hexagonal GdInO3 was studied in DFT-HSE06, where its computed minimum direct energy gap equals 3.67 eV. RbLiSbCl6 (P312) was studied in r2SCAN+rVV10, where its n-type DOS effective mass equals 3.5 m0, its conduction band effective density of states Nc at 300 K equals 1.7e+20 per cm³, its CB1–CB2 separation within the CBM spin channel equals 3.61 eV, its mh* equals 32 m0, its mh* (DOS) equals 19 m0 and its effective density of states at the valence band edge at 300 K equals 2.1e+21 per cm³. La2YMg3 (P4/mmm) was studied in DFT-r2SCAN, where its imaginary part of the interband dielectric function at 0.5 eV equals 43, its imaginary part of the interband dielectric function at 0.75 eV equals 33, its imaginary part of the interband dielectric function at 1 eV equals 35, its imaginary part of the interband dielectric function at 1.25 eV equals 34, its imaginary part of the interband dielectric function at 1.5 eV equals 28 and its imaginary part of the interband dielectric function at 2 eV equals 17. La3Mg7Ir4 (C2/m) was studied in DFT-r2SCAN, where its C46 equals 8.6 GPa.